Simulation summary

formula & symmetry & functional & occupied Bi 6p band centre relative to E$_F$ [eV] & number of 6p electrons per polonium atom in filled states & occupied Po 6p band centre relative to E$_F$ [eV] \\
\hline
Tl3BiPo & P21/m & r2SCAN+rVV10 & -2.68 & 4.2 & -2.54 \\